First-principles data

Compound & Space group & System & Theory & Remark & Result \\
\hline
Rb2Sn2O3 & R-3m & - & PBE & - & lowest optical phonon at the zone centre (negative if imaginary) 29.81 cm⁻¹ \\
Rb2KAsF6 & Fm-3m & applied [001]–[110] shear of +1.5% & HSE06@PBE & - & calculated band gap 5.9 eV \\
Hg4Sn2S5Te & P3m1 & - & LDA & - & density of states within about 0.4 eV of the Fermi level 0.256 states/eV per atom \\
Mg4Zn3O7 & C2/m & C2/m order with 52% unlike pairs & MACE-MPA-0 (machine-learned potential) & - & volume 10 Å³ per atom \\
PtMn & P4/mmm & - & LAK & doubtful: it includes the strain energy of another functional's geometry & formation energy -0.7 eV per atom \\
GeSb2Se4 & - & sheet & r2SCAN+rVV10 & doubtful: it includes the strain energy of another functional's geometry & formation energy -0.2 eV per atom \\
Ti3W3C5 & Cm & +2.4% biaxial strain in the (001) plane, other dimensions held & PBEsol & - & density of states within about 0.4 eV of the Fermi level 0.378 states/eV per atom; energy relative to the unstrained cell 22.52 meV/atom; mean in-plane stress, positive in tension 13.04 GPa \\
Sr2AlSbO6 & Fm-3m & uniaxial strain ε = +0.75% along [110] & PET-OMat-S (machine-learned potential) & - & volume 12 Å³ per atom \\
GaAlAsSb & Pmm2 & -3% biaxial strain in the (001) plane, other dimensions held & PBE & - & calculated smallest direct gap 0.379 eV \\
SnGe2SiO8 & Cmmm & - & PBE & - & hole mass (harmonic mean over directions) 1.456 m_e \\
ScBi2FeO6 & R3 & +3% (0001) biaxial strain & PBEsol & - & magnetic moment 0.5 μB per atom \\
ZrSe & P6_3/mmc & in the ZrTe lattice & LDA & - & density of states within about 0.2 eV of the Fermi level 0.520 states/eV per atom \\
InGaAlAs3 & P3m1 & - & MACE-MPA-0 (machine-learned potential) & - & volume 25 Å³ per atom \\
SnSbCl & P3m1 & P = 6 GPa & PBE+D3(BJ) & - & lattice constant a 4.194 Å; lattice constant c 5.130 Å; density 5.864 g/cm³; mean distance to the nearest neighbour 2.845 Å; shortest distance from Sn to its first shell of neighbours 2.769 Å; longest distance from Sn to its first shell of neighbours 2.997 Å \\
Ti4WC5 & R-3m & - & GFN1-xTB (tight binding) & - & volume 10 Å³ per atom \\
YAl4GaN6 & P3m1 & - & LDA & doubtful: the cell is unstable against strain in DFT & elastic constant C11 321.8 GPa; elastic constant C12 115.8 GPa; elastic constant C13 106.0 GPa; elastic constant C33 348.4 GPa; elastic constant C44 -100.8 GPa \\
Cd3SSe2 & P-3m1 & - & PBE & doubtful & density of states within about 0.2 eV of the Fermi level 0.136 states/eV per atom \\
spinel zinc indate & Fd-3m & uniaxial strain ε = +2.4% along [001] & PBE & - & energy relative to the unstrained cell 2.792 meV/atom; uniaxial stress, positive in tension 2.959 GPa \\
K3Ta2NbO9 & P4/mmm & +4.5% shear strain between [100] and [001] & PBEsol & without LO-TO splitting & highest zone-center phonon 826 cm⁻¹ \\
PbBi2HfO6 & Pmm2 & - & SevenNet-0 (machine-learned potential) & - & volume 18 Å³ per atom \\
RuIrSi4 & R-3m & P = 2.5 GPa & LAK & - & density of states within about 0.2 eV of the Fermi level 0.350 states/eV per atom \\
ordered SnS0.5Se0.5 & Cm & - & PET-MAD-S 1.6 (machine-learned potential) & doubtful: it relaxed to a cell whose proportions differ from the given one's by over 8% & energy relative to the Pmn21 order -0.629 meV/atom \\
YInAlN3 & Imm2 & P = 16 GPa & PBEsol & - & volume 11 Å³ per atom \\
BaMn2SnO6 & P4/mmm & - & PET-OMat-S (machine-learned potential) & - & elastic constant C44 72.74 GPa; Poisson's ratio (Hill average) 0.290; longitudinal speed of sound in a polycrystal 6.064 km/s; transverse speed of sound in a polycrystal 3.295 km/s; elastic Debye temperature 476.6 K \\